Q: What does DD-PBE0 on HSE06 geometries give for a P-for-N substitution adjacent to a Ca-for-Ga substitution in wurtzite GaN [P6₃mc] (charge 0, spin 1/2, about C3v symmetry, nucleus: Ga with 4 N at 1.91 to 2.01 Å, 5.11 Å from the atom with the most spin, mean of 3 alike)?
A: The ⁶⁹Ga quadrupolar coupling constant C_Q is 13.7 MHz and the net spin within the atom's Voronoi cell is 0.001 electrons.

Task: estimate the DD-PBE0 on HSE06 geometries result for a N-for-O substitution adjacent to a Li-for-Ga substitution in beta-Ga₂O₃ (charge 0, spin 1/2, on the O site with 3 Ga at a mean 1.91 Å and the Ga site with 6 O at a mean 2.00 Å, about C1 symmetry, nucleus: Ga with 4 O at 1.80 to 1.96 Å, 2.78 Å from the atom with the most spin).
Answer: ⁶⁹Ga quadrupolar coupling constant C_Q 45.7 MHz and net spin within the atom's Voronoi cell 0.000 electrons